{"compound": "loss of SiH₃ from Ge(SiH₃)₄ to give Ge(SiH₃)₃ in the gas phase", "method": "CCSD(T)//ωB97X-D3(BJ)", "remark": "not checked against measurements", "bond dissociation energy D_0 [eV]": 3.00}
{"compound": "dissociation of GaFI into GaI and F in the gas phase", "method": "B2GP-PLYP-D3(BJ)//ωB97X-D3(BJ)", "remark": "not checked against measurements", "bond dissociation energy D_0 [eV]": 3.27}
{"compound": "separation of gas-phase Co(NO) into neutral Co and NO fragments", "method": "PBE0-D3(BJ)//ωB97X-D3(BJ)", "remark": "not checked against measurements; the double hybrid and the other functionals disagree; a ground state's spin is unsure; lacks the spin-orbit correction", "bond dissociation energy D_0 [eV]": 1.31}
{"compound": "bond breaking in a free PN molecule to give neutral P and N atoms", "system": "parent molecule: phosphorus mononitride", "method": "CCSD(T)//ωB97X-D3(BJ)", "remark": "not checked against measurements", "bond dissociation energy D_0 [eV]": 6.07}
{"compound": "gas-phase dissociation Se(NMe2)(OH) → Se(OH) + NMe2", "method": "B2GP-PLYP-D3(BJ)//ωB97X-D3(BJ)", "remark": "not checked against measurements", "bond dissociation energy D_0 [eV]": 2.25}
{"compound": "gas-phase dissociation FeCpH(CO)2 → FeH(CO)2 + Cp", "method": "ωB97M-V//ωB97X-D3(BJ)", "remark": "not checked against measurements; the double hybrid and the other functionals disagree; a ground state's spin is unsure", "bond dissociation energy D_0 [eV]": 3.95}
{"compound": "the gas-phase dissociation GaH2(OH2) → GaH(OH2) + H", "method": "PBE0-D3(BJ)//ωB97X-D3(BJ)", "remark": "not checked against measurements", "bond dissociation energy D_0 [eV]": 1.78}
{"compound": "the gas-phase dissociation Ru(CO)3(py) → Ru(CO)3 + pyridine", "system": "py: pyridine", "method": "PBE0-D3(BJ)//ωB97X-D3(BJ)", "remark": "not checked against measurements", "bond dissociation energy D_0 [eV]": 1.63}
{"compound": "gas-phase dissociation iPr-fmd → CH3CHNCHNCH(CH3)2 + CH3", "system": "parent molecule: the neutral radical of the N,N'-diisopropylformamidinato ligand", "method": "B2GP-PLYP-D3(BJ)//ωB97X-D3(BJ)", "remark": "not checked against measurements", "bond dissociation energy D_0 [eV]": 0.93}
{"compound": "the gas-phase dissociation ZrBr3 → ZrBr2 + Br", "method": "B2GP-PLYP-D3(BJ)//ωB97X-D3(BJ)", "remark": "not checked against measurements", "bond dissociation energy D_0 [eV]": 4.64}
{"compound": "dissociation of CHBr₂ into CHBr and Br in the gas phase", "method": "r²SCAN-D4//ωB97X-D3(BJ)", "remark": "not checked against measurements; a ground state's spin is unsure", "bond dissociation energy D_0 [eV]": 3.16}
{"compound": "the gas-phase dissociation SiCl(NMe2) → Si(NMe2) + Cl", "method": "CCSD(T)//ωB97X-D3(BJ)", "remark": "not checked against measurements", "bond dissociation energy D_0 [eV]": 4.47}